Simulation summary

We ran harmonic transition-state theory on rev-vdW-DF2 on the reaction Ir(MeCp)(chd)* + O* → Ir(MeCp)* + cyclo[CH(O)CHCH2CH2CHCH]* on Ir(111) precovered with 7.4 O per nm² (1.61 nm² cell, chd: 1,3-cyclohexadiene) (remark: this method missed its lab check on clean surfaces' barriers; an adsorbed state may be short-lived; the path may rise further; only an estimate, as no saddle converged; may be too fast, as any rise to the separated fragments isn't counted) and found that its 200 °C forward rate constant per site at unit coverages, log10(k/s⁻¹) is -1.5, its 300 °C forward rate constant per site at unit coverages, log10(k/s⁻¹) is 1.1 and its 400 °C forward rate constant per site at unit coverages, log10(k/s⁻¹) is 2.8. When the reaction HfCpCl3 → Hf(C5H5)Cl2* + Cl* (HfCpCl3 = trichloro(cyclopentadienyl)hafnium) at a full inhibitor layer of butanethiol (bound by BuSH → C4H9* + S* + ½ H2; 2.7 per nm²), less one molecule per cell, on clean (110) surface of tungsten (lateral cell area: 1.48 nm²) is calculated with r²SCAN+rVV10, the reacting Hf-Cl distance at the transition state is 3.43 Å, the reacting Hf-W distance at the transition state is 2.82 Å and the reacting Cl-W distance at the transition state is 2.51 Å. We ran scalar-relativistic MP2 on an isolated pair of neutral Mg atoms (lowest electronic state found, relative to the separate atoms) (remark: not checked against measurements) and found that its two-body interaction energy at 0.8 Å separation is 98.28 eV, its two-body interaction energy at 0.9 Å separation is 61.75 eV, its two-body interaction energy at 1 Å separation is 40.78 eV, its two-body interaction energy at 1.1 Å separation is 28.41 eV, its two-body interaction energy at 1.2 Å separation is 20.82 eV and its two-body interaction energy at 1.3 Å separation is 15.93 eV. When gaseous Pt(C5Me5)Me3 is calculated with PBE0-D3(BJ), the min. d(Pt-C) (central atom–ligand) is 2.054 Å, the longest Pt–C coordination distance at the Pt center is 2.294 Å, the q(Pt) of the central atom, IAO is 1.03 e and the net Bader charge on the Pt center is 0.53 e. When the aqueous cleavage of the Si-H bond of Si(OSiH3)3-H (a cluster model of silicon's native oxide) by OH⁻ with N(CH3)4⁺ (3 additional explicit water molecules, 1 M preassociated etchant, associative pathway) is calculated with B3LYP-D4/C-PCM (remark: this method missed its lab check), the ΔG(lower → upper point) at T = 25 °C using the barrier-determining pair from ωB97M-V is 51.1 kJ mol⁻¹. We ran ωB97M-V//r²SCAN+rVV10 on the reaction [C4H9O3P]H* + MoO2Cl2 → [C4H9O3P]MoO2Cl* + HCl at a full inhibitor layer of butylphosphonic acid (bound by BuPO3H2 + OH* → PC4H10O3* + H2O; 3.3 per nm²) on amorphous HfO2 with 6.7 OH per nm² (1.19 nm² cell) (remark: not checked against measurements; an unconfirmed saddle; one patch of a glass that a learned potential made) and found that its apparent barrier (transition state vs. separated reactants) is -0.09 eV and its E<sub>a</sub> from the adsorbed state is 0.75 eV. We ran rev-vdW-DF2 on SiCl<sub>3</sub>N(C(CH<sub>3</sub>)(NCH(CH<sub>3</sub>)<sub>2</sub>))(CH(CH<sub>3</sub>)<sub>2</sub>)* decomposition to SiCl<sub>3</sub>* and iPr-amd* on NiSi(111) with Ni/Si termination (iPr-amd: N,N'-diisopropylacetamidinate) (remark: this method missed its lab check; a lower, chelated state may have been missed; only an estimate, as no saddle converged) and found that its transition-state energy relative to the adsorbed reactant is 1.12 eV. When Si at the Σ3 (112)[1-10] symmetric tilt grain boundary (coherent twin) in bcc Mo (Mo-site substitution, solute areal density 8.22 nm⁻²) is calculated with r²SCAN + Landauer transport (remark: this method missed its lab check on pure metals' clean boundaries; may not be converged), the additional specific resistance due to the solute is 0.62 fΩ m², the AR is 1.28 fΩ m², the mean reflection coefficient for electrons is 60.6 % and the ballistic Landauer conductance per unit area is 0.4729 ×10¹⁵ S/m². When gaseous Mo(CO)4(NMe3)⁺ (rearranged, cation of: tetracarbonyl(trimethylamine)molybdenum) is calculated with ωB97M-V//ωB97X-D3(BJ), the multiplicity of the electronic ground state is 2. When a C-on-S substitution (CS) in molybdenite (MoS<sub>2</sub>) (P6<sub>3</sub>/mmc, No. 194) (2H polytype, at the measured lattice, charge 0, atom: Mo with 1 C at 2.02 Å and 5 S at 2.41 to 2.44 Å, 2.0 Å from the defect) is calculated with r²SCAN ΔSCF (remark: such values missed their lab check, which had only other elements), the Mo 3d core-level shift (CLS) referenced to the ideal bulk crystal is -0.16 eV, the initial-state Mo 3d binding-energy shift with respect to the pristine crystal is -0.19 eV and the final-state contribution to the Mo 3d core-level shift relative to the perfect crystal is 0.03 eV. We ran LAK + Boltzmann transport with a constant mean free path on RuHfGe (P-62m, No. 189) (at the r2SCAN equilibrium geometry) (remark: the same calculation in r2SCAN missed its lab check; so anisotropic that a polycrystal's value can lie far from the mean) and found that its apparent carrier density 1/(e·abs(⟨R<sub>H</sub>⟩)) at 295 K is 0.714 ×10²² cm⁻³. When atomic F_ads on the (0001) face of Ru (P6<sub>3</sub>/mmc, No. 194) (F in a mid-terrace hcp site, bound to 3 terrace Ru atoms, one F per 8.1 Å of step, close-packed A step (square microfacet), unreconstructed vicinal (01-19) surface, alternating A and B steps, mean terrace width 10.5 Å) is calculated with DFT-PBEsol (remark: not checked against measurements), the relative energy ΔE with respect to the most favorable terrace site is 0.12 eV. We ran r²SCAN+rVV10 on the band of the Si-O stretch of OH bonded to Si (mixed with the motion of the slab's own bonds; the lower in wavenumber of 2 such; 2 modes per cell) at the reacting site before the step O-H* + O-HfCl3* → (O)2HfCl2* + HCl (earlier: HfCl4 binds at O-H and loses Cl as HCl) on amorphous SiO2 with 4.1 OH per nm² (1.5 nm² cell) (remark: one small patch, and a learned potential made the glass) and found that its mean bond length ⟨r⟩ of the stretching bonds is 1.610 Å, its Cartesian IFC between the bonded atoms in the bond direction is 29.6 eV/Å² and its portion of the band attributable to the stated motion is 64 %. When the gas-phase dissociative ionization e⁻ + AlH2(OSiMe3) → AlH(OSiMe3)⁺ (rearranged) + H + 2 e⁻ is calculated with PBE0-D3(BJ)//ωB97X-D3(BJ) (remark: not checked against measurements), the thermochemical threshold at 0 K is 9.81 eV. When the reaction AlI2* + F* → AlFI2(g) at the added Al atom (originally bonded to 5 F) on α-AlF3(01-12) with one added AlF3 unit (1.92 nm² cell) is calculated with ωB97M-V//r²SCAN+rVV10 (remark: not checked against measurements; a state may be metastable), the E<sub>des</sub> of the etch product is 2.95 eV. We ran DFT-HSE06 on an Ir-on-Si substitution (IrSi) in sinoite (Si<sub>2</sub>ON<sub>2</sub>) (Δμ<sub>i</sub> = 0 for all elements, relative to the elemental phases) (remark: a hybrid suits this metal reservoir poorly; not checked against measurements) and found that its defect formation energy at mid-gap is 8.41 eV, its thermodynamically stable charge state at E<sub>F</sub> = E<sub>VBM</sub> + E<sub>g</sub>/2 is 0.00 e, its formation energy at the VBM for charge state +1 is 6.45 eV, its formation energy at the VBM for charge state 0 is 8.41 eV, its formation energy at the VBM for charge state -1 is 11.72 eV and its formation energy at the VBM for charge state -2 is 16.22 eV.